First-principles data

crystal & case & functional & remark & result \\
\hline
clean α-Al$_2$O$_3$(0001) surface & surface O atom (bonded to 2 Al, and to C of the adsorbate; 0.4 Å above the adsorbate-free surface's top heavy atom) beside intact adsorbed dicobalt hexacarbonyl tert-butylacetylene, surface coverage 0.73 nm⁻² & PBEsol ΔSCF on r2SCAN+rVV10 geometries & its lab check passed, but had no case like this; a bond of the surface opens & O 1s BE (vs. E$_{vac}$ of the adsorbate-free surface, one-point calibration to experiment) 537.96 eV; XPS chemical shift of O 1s from the substrate component 2.50 eV \\
GaN(10-10), with one NH2 on each top Ga and one H on each top N, after adsorbing 4.1 HF per nm² & reaction HF(g) → HF(surface, split or whole), 0.99 nm² cell & HSE06//r2SCAN+rVV10 & not checked against measurements & ΔE$_r$ averaged over coverage from 0 to this value -1.15 eV; mean energy of reaction for raising the coverage from 2.0 per nm² to this value -1.03 eV \\